At the r²SCAN ΔSCF on r²SCAN+rVV10 geometries level, an S atom (in a molecule with no bond to the surface; bonded to 3 O and C) of intact adsorbed MeSO3H on amorphous HfO2 with 6.7 OH per nm² (coverage 0.84 per nm²) (remark: not checked against measurements; one small patch, and a learned potential made the glass; at best metastable, as a reacted form is lower) shows a core-level S 2p3/2 binding-energy shift (relative to S bonded to 3 O and C in gaseous MeSO3H) of -1.58 eV, an initial-state part of the S 2p3/2 shift (relative to S bonded to 3 O and C in gaseous MeSO3H) of -0.33 eV and a final-state (screening) part of the S 2p3/2 shift (relative to S bonded to 3 O and C in gaseous MeSO3H) of -1.25 eV.